At the PBEsol level, the band of the Si-O stretch of OH bonded to Si (mixed with the bend of OH bonded to Si; motion of the slab's own bonds; the lower in wavenumber of 2 such; one mode per cell) at the reacting site before the step O-Hf(C5H5)2Cl* + H2O → O-Hf(C5H5)2(OH)* + HCl (earlier: HfCp2Cl2 binds at O-H and loses Cl as HCl) on α-cristobalite SiO2(101) slab bearing 4.9 single silanols (≡Si-OH) per square nanometer of surface (supercell cross-section 1.6 nm²) (remark: not checked against measurements; rough, from few k-points) shows an infrared band strength per cell, summed over the two in-plane axes of 68 km/mol.
At the rev-vdW-DF2 level, the band of the Si-N stretch of NH2 bonded to Si (mixed with the motion of the slab's own bonds; 7 modes per cell) at the reacting site before the step N-H* + MoF6 → N-MoF5* + HF on β-Si3N4(0001) with surface densities of 6.0 nm⁻² for NH2 and 6.0 nm⁻² for NH (supercell cross-section 1.5 nm²) (remark: not checked against measurements; other bonds also changed, which the equation doesn't show) shows an integrated IR absorption intensity per cell, polarised along the surface normal of 140 km/mol.
According to rev-vdW-DF2, the band of the scissor of SiH2 bonded to two Ge (one mode per cell) at the reacting site before the step SiH2* → SiH* + H* (bridging neighbouring atoms of two dimers in one row (Ge and Ge)) on Si(001)-(2×1) with its outermost layer of Ge, otherwise bare (supercell cross-section 2.4 nm²) (remark: not checked against measurements) has an integrated IR absorption intensity per cell, polarised along the surface normal of 43 km/mol.